Computed values

With r²SCAN+D3(BJ), we obtain for Ti2F3I3 (Amm2) a volume of 27.5 Å³/atom.

Calculations on the (11-20) face of hexagonal Zr4SnPN2 (P-6m2, no. 187) (8.3 Å slab) with hybrid DFT (HSE06) yield a density of states within about 0.2 eV of the Fermi level of 0.417 states/eV per atom.

Calculations on gallium replacing titanium (GaTi) in CdI2-type titanium(IV) telluride (1 out of 9) with HSE06+D3(BJ) yield a density of states within about 0.4 eV of the Fermi level of 0.300 states/eV per atom.

With PET-OMat-S (machine-learned potential), we obtain for Ag substituting for Mg in Mg4As3 (I-43d) (1 in 16) a substitution energy of 1.34 eV.

With DFT (r2SCAN), we obtain for a neutral vacant tantalum site (VTa) in cubic TaCo7 (Fm-3m, no. 225) (32-atom host supercell) a density of states within about 0.4 eV of the Fermi level of 0.760 states/eV per atom, a spin polarisation near the Fermi level of -66.87 %, a net spin moment of the cell of 43.13 μB and a largest spin moment on one atom of 2.074 μB.

With DFT (PBEsol), we obtain for the (001) face of tetragonal Nb4O5 (P42/nmc, no. 137) (9.6 Å slab) a calculated band gap of 0.00 eV.

When undoped HfS3 (ZrSe3 type, P21/m) is measured, the optical gap is 1.95 eV (diffuse reflectance spectroscopy). With hybrid DFT (HSE06), we obtain for nickel replacing sulfur (NiS) (site 3 of 3) in monoclinic HfS3 (hafnium trisulphide) (P21/m, no. 11) (16.7% Ni-doped) a calculated widest gap near the Fermi level of 0.782 eV and a calculated gap between filled and empty levels of 0.782 eV.

With PBEsol+U, we obtain for tellurium replacing bromine (TeBr) (4-fold site) in orthorhombic Na2FeBr4 (Cmmm, no. 65) (1 out of 16) a net spin moment of the cell of 17 μB and a largest spin moment on one atom of 3.771 μB.

With rev-vdW-DF2, we obtain for a neutral C vacancy (next to 4 Al) in Al4Ta2C5 (C2/m) (33-atom cell) a density of states within about 0.4 eV of the Fermi level of 0.131 states/eV per atom.

Calculations on orthorhombic Ca2Al7Ga (C222, no. 21) with optB88-vdW (remark: doubtful: it includes the strain energy of another functional's geometry) yield an energy of formation of -0.29 eV/atom.

With DFT (r2SCAN), we obtain for tetragonal Y2PoTe (P4/mmm, no. 123) a density of states within about 0.4 eV of the Fermi level of 0.579 states/eV per atom and an energy of mixing from YPo and YTe in the Fm-3m structure of 9.948 meV/atom.

With BEEF-vdW, we obtain for tetragonal Rb2CdCl2Br2 (I4/mmm, no. 139) (remark: doubtful) a hole mass (harmonic mean over directions) of 5.755 m_e.

Calculations on the (100) face of tetragonal Sc3Se (I-4, no. 82) (11.0 Å slab) with hybrid DFT (HSE06) (remark: doubtful: it includes the strain energy of another functional's geometry) yield a surface energy of 1.10 J/m2.

With PET-OMAD-S (machine-learned potential), we obtain for zirconium replacing hafnium (ZrHf) (site 3 of 3) in tetragonal Hf5TiC6 (P4/mmm, no. 123) (1 out of 20) a substitution energy of 0.21 eV.

When undoped As2Te3 (C2/m) is measured, the band gap is 1.0 eV (298 K). With rVV10, we obtain for lead replacing arsenic (PbAs) in beta-arsenic(III) telluride (1 out of 14) a calculated widest gap near the Fermi level of 0.238 eV and a calculated gap between filled and empty levels of 0.000 eV.

With DFT (r2SCAN), we obtain for Si substituting for Ge in BaNi2Ge (P63/mmc) (1 in 8) a density of states within about 0.4 eV of the Fermi level of 0.664 states/eV per atom.

Calculations on a neutral vacant zirconium site (VZr) in tetragonal Zr2Cu2Zn (P4/mbm, no. 127) (30-atom host supercell) with hybrid DFT (HSE06) yield a density of states within about 0.4 eV of the Fermi level of 0.725 states/eV per atom.

Calculations on hexagonal Zr6MnSn2 (P-62m, no. 189) with HISS yield a density of states within about 0.4 eV of the Fermi level of 0.759 states/eV per atom.

Calculations on molybdenum replacing rhenium (MoRe) in trigonal NiRe2O8 (nickel(II) perrhenate) (P-3m1, no. 164) (1 out of 6) with rVV10 yield a net spin moment of the cell of 7 μB and a largest spin moment on one atom of 1.720 μB.

Calculations on the (11-20) face of rhombohedral AcCuF6 (R-3m, no. 166) (7.1 Å slab) with DFT (r2SCAN) yield a largest spin moment on one atom of 1.147 μB.

Calculations on a thin (110)-oriented layer of MgSc3Pd2 (thickness ~12 Å, Cd replacing the outermost Mg atoms) with vdW-DF-C09 yield a calculated band gap of 0.00 eV.

Calculations on the (110) face of tetragonal Co4Zn (I4/m, no. 87) (3.9 Å slab) with r²SCAN+SOC yield a surface energy of 2.60 J/m2.

With MACE-MPA-0 (machine-learned potential), we obtain for La2ScTiO6 (P21/c) a lowest optical phonon at the zone centre (negative if imaginary) of 80.44 cm⁻¹.

With vdW-DF-cx, we obtain for GeScGaTe4 (I-4) a mean electron mass of 0.46 m_e.

When undoped BN (phase not stated) is measured, the band gap is 6.4 eV (300 K, indirect). Calculations on Cl substituting for N in w-BN (P63mc) (2.78% Cl) with DD-r²SCANH (remark: doubtful: the cell's symmetry or starting geometry may have kept it from a lower structure) yield a calculated widest gap near the Fermi level of 4.930 eV, a calculated gap between filled and empty levels of 1.108 eV, a net spin moment of the cell of 2 μB and a largest spin moment on one atom of 0.168 μB.

As measured, bulk CuBiS2 (Pnma) has a band gap of 1.65 eV. Calculations on the (100) face of orthorhombic CuBiS2 (Fdd2, no. 43) (7.6 Å slab) with optB88-vdW yield a calculated smallest direct gap of 1.098 eV.

With sX-LDA, we obtain for Ga5As4Sb (I-4) a calculated smallest direct gap of 0.896 eV.

Calculations on a neutral vacant oxygen site (VO) (6-fold site) in tetragonal Sr2CrTaO6 (I4/m, no. 87) (30-atom host supercell) with DFT (PBEsol) (remark: not the ground state) yield a net spin moment of the cell of 9 μB and a largest spin moment on one atom of 2.561 μB.

Calculations on tetragonal WIr2Ga (P4/mmm, no. 123) with hybrid DFT (HSE06) (remark: doubtful: it includes the strain energy of another functional's geometry) yield an energy of formation of -0.49 eV/atom.

With hybrid DFT (HSE06), we obtain for a neutral vacant cobalt site (VCo) (13-fold site) in triclinic Co3Cu3Al8 (P-1, no. 2) (28-atom supercell, elemental reference states) (remark: doubtful: it includes the strain energy of another functional's geometry) a defect formation energy of 0.88 eV.

Calculations on zinc replacing cadmium (ZnCd) in orthorhombic Cs2CdS2 (Ibam, no. 72) (1 out of 6) with hybrid DFT (HSE06) yield a calculated widest gap near the Fermi level of 3.299 eV and a calculated gap between filled and empty levels of 3.299 eV.

Calculations on a neutral vacant silicon site (VSi) in tetragonal MoGeSi (P4/nmm, no. 129) (24-atom host supercell) with DFT (r2SCAN) yield a mean outward shift of the defect site's first shell of neighbours of -0.028 Å and a largest shift of a host atom of 0.096 Å.